NaLiV2O4 (space group Amm2, #38) / r2SCAN+U / highest magnetic moment on any atom 1.49 Bohr magnetons / μ_0M_s 0.00 T / energy of the lowest non-ferromagnetic order relative to the ferromagnetic state -51.6 meV per magnetic atom